DFT results

Q: What does r2SCAN meta-GGA give for a hafnium–nitrogen defect pair (Hf_Y–N_O) in cubic yttrium sesquioxide (space group #206) (remark: Hf_Y–N_O(+5) may not be converged)?
A: The (3+/5+) charge transition level above the VBM is 0.17 eV.

Q: What does r2SCAN+rVV10 with HSE06 band edges give for a phosphorus-site vacancy in Ca6Sb2AsP (space group #14) (remark: further charges may be stable)?
A: The free-to-bound emission linewidth at 300 K (electron capture in charge state +2) is 0.33 eV.

Q: What does r2SCAN meta-GGA give for a (120) slab of barium titanium oxide Ba4Ti3O10 (space group #42) (outermost layer half a layer of O, subsurface BaO, Ti, half a layer of O, BaO, 2 O, Ti, half a layer of O and BaO)?
A: The mean of the two principal surface stresses (tension positive) is -0.4 N/m.

Task: estimate the HSE06 hybrid DFT result for a nitrogen-site vacancy in C2H4K2N2O5 (space group #14) (Wyckoff 4e, x = 0.26, y = 0.51, z = 0.52).
Answer: (0/+) charge transition level above the VBM 1.62 eV, (0/+) charge transition level below the CBM 2.88 eV, (−/0) charge transition level above the VBM 3.97 eV and (−/0) charge transition level below the CBM 0.53 eV

Q: What does r2SCAN with HSE06 band edges give for an arsenic-on-tin substitution in cassiterite (tin(IV) oxide) (in the growth regime where the defect forms most readily)?
A: The ΔHf (EF = E_VBM + Eg/2) is -0.35 eV.

Q: What does r2SCAN+rVV10 with HSE06 band edges give for interstitial Te in Y2TeSe2 (space group Immm) (in the growth that favours it most) (remark: further charges may be stable)?
A: The defect formation energy at the valence band maximum (q = -2) is 4.15 eV.

Task: estimate the r2SCAN+rVV10 with HSE06 band edges result for C11H16Cl3N5Pd (space group #2) (remark: only lower bounds).
Answer: p-type pinning energy E_pin(p) − E_VBM 1.43 eV

Q: What does r2SCAN+rVV10 give for a (100) slab of sodium cadmium antimonide NaCdSb (space group #62) (outermost layer Na, subsurface Cd, from the bulk band edges)?
A: The E_vac − E_CBM is 2.73 eV.